Computed values

Formula  Space group  Case  Theory  Result
Sn₃N₄ (tin nitride)  P31c  point defect V_Sn⁰ (site 1 of 2), 28-atom cell, N-rich  DFT (PBEsol)  defect formation enthalpy ΔHf 9.1 eV
NaLiV₂O₆  C2/c  -  DFT (PBEsol)  closest atom–atom distance 1.647 angstrom
Y₂Pt₂SiTe  R3m  point defect Pt_Te⁰, 24-atom cell  DFT (PBE)  DOS near EF (about ±0.4 eV) 0.331 states/eV per atom
WSTe  R3m  2D slab, 1 layer  PBE+D3(BJ)  cleavage energy 0.7 J/m^2